SnSi3 [Cmcm] | PET-OMat-S (machine-learned potential) | Debye temperature ΘD from the average sound velocity 405.2 K
InBP2 [P-4m2] | GGA-PBEsol | Debye temperature ΘD from the average sound velocity 417.4 K
Ag2ClF [P4/mmm] | GGA-PBE | Debye temperature ΘD from the average sound velocity 126.7 K
Cu2S [Cmcm] | WC (remark: doubtful: it relaxed to a cell whose proportions differ from the given one's by over 8%) | Debye temperature ΘD from the average sound velocity 270.1 K; vs lab value: Cu2S (phase not stated): Debye temperature = 145 K
hexagonal-diamond Ge [P63/mmc], started as lonsdaleite | GFN1-xTB (tight binding) | Debye temperature ΘD from the average sound velocity 285.0 K; vs lab value: Ge (Fd-3m): Debye temperature = 374 K
In2BSb3 [Imm2] | PET-OMat-S (machine-learned potential) | Debye temperature ΘD from the average sound velocity 229.9 K
HfZrSi2 [P4/mmm] | GGA-PBE | Debye temperature ΘD from the average sound velocity 319.1 K
ordered GaAs0.25P0.25Sb0.5 [Pm] | PET-MAD-S 1.6 (machine-learned potential) | Debye temperature ΘD from the average sound velocity 303.3 K
Pb4SnTe5 [I4/mmm] | GGA-PBEsol | Debye temperature ΘD from the average sound velocity 192.6 K
cadmium metastannate (CdSnO3) [R3c] | SevenNet-0 (machine-learned potential) | Debye temperature ΘD from the average sound velocity 420.9 K
Sc2InAlN4 [C2/m] | GGA-PBE | Debye temperature ΘD from the average sound velocity 692.1 K
MoO2Se [P4/mmm] | GGA-PBE | Debye temperature ΘD from the average sound velocity 492.0 K
YInAl2O6 [P-3m1] | GGA-PBEsol | Debye temperature ΘD from the average sound velocity 610.1 K
ordered Ga0.5Al0.5Sb0.75As0.25 [Fmm2] | PET-OMat-S (machine-learned potential) | Debye temperature ΘD from the average sound velocity 279.0 K
dicalcium silicate (Ca2SiO4) [P2_1/c] | GGA-PBEsol | Debye temperature ΘD from the average sound velocity 526.0 K
HAlO2 [Pmn2_1] | GGA-PBE | Debye temperature ΘD from the average sound velocity 1041 K